FeSbO3 (Cmc2_1) by r2SCAN+U -> formation energy -1.52 eV per atom